{"formula": "HI adsorbate on the RhAl(110) slab with mixed Al–Rh termination and a pre-existing I adlayer of 4.9 atoms/nm²", "case": "surface cell area 1.01 nm²", "xc": "rev-vdW-DF2", "remark": "an adsorbed state may be short-lived", "iodine–hydrogen bond length in the adsorbate [angstrom]": 1.65}